Simulation summary

At the HSE06 level, IrCuZnGa (I-4m2) shows an average DOS within approximately ±0.2 eV of the Fermi level of 0.228 states/eV per atom and an average v_F of 9.453 10⁵ m/s. According to SCAN+rVV10, In2Zr2Se3S3 (Pm) (+3% biaxial strain in the (001) plane) has an average DOS within approximately ±0.2 eV of the Fermi level of 0.668 states/eV per atom. At the HSE03+SOC level, monoclinic ZrCo3Ge2Si2 (Pm) shows an average DOS within approximately ±0.2 eV of the Fermi level of 0.449 states/eV per atom. At the LDA level, orthorhombic Cu3AsS2Se2 (Fmm2) shows an average DOS within approximately ±0.2 eV of the Fermi level of 0.263 states/eV per atom. At the rev-vdW-DF2 level, monoclinic Sb4As2TeS3 (Cm) (-1.6% [010] uniaxial strain) shows an average DOS within approximately ±0.2 eV of the Fermi level of 0.033 states/eV per atom, a ΔE vs. the undeformed cell of 1.300 meV per atom and a stress along the uniaxial loading direction (positive for tension) of -0.992 GPa. According to r2SCAN, orthorhombic CoPd5 (Cmmm) has an average DOS within approximately ±0.2 eV of the Fermi level of 0.950 states/eV per atom, a spin polarization ratio near the Fermi energy of -48.23 % and a maximum atom-resolved spin moment of 2.316 μB. At the WC level, hexagonal LaZnSi (P-6m2) shows an average DOS within approximately ±0.2 eV of the Fermi level of 0.877 states/eV per atom and an average v_F of 2.902 10⁵ m/s. At the LDA level, MoNi3 (Pmmn) (+2.4% biaxial strain in the (001) plane, other dimensions held) shows an average DOS within approximately ±0.2 eV of the Fermi level of 0.859 states/eV per atom.